Calculated properties

Compound  Symmetry  Case  Functional  Remark  Total magnetization of the cell [μB]
Sc2ZnSnN4  Pm  neutral Sn vacancy, 32-atom cell  DFT (r2SCAN)  doubtful  4